{"formula": "tetragonal Sr2CoOsO6", "xc": "AM05", "magnetic moment [Bohr magnetons per atom]": 0.43}
{"formula": "PbCaZnS3", "sg": "Cmcm", "xc": "r2SCAN meta-GGA", "E_form [eV/atom]": -1.28}